Simulation summary

Ti₂CuSb₃ (space group P-4m2) / PBEsol / theoretical density: 7.59 g/cm3 / decomposition energy (negative if stable): 70 meV per atom / DOS at EF: 0.83 per eV per atom
GdMg2Rh (space group Cmcm), (130) surface / r2SCAN / surface energy per unit area: 0.99 J m⁻²
Tb2Pd5Ge2 (space group P4/mmm) / r2SCAN / average volume per atom: 17.7 Å³ per atom
LaHBr2 (space group P63/mmc) / rev-vdW-DF2 / net spin moment: 0.00 μ_B/atom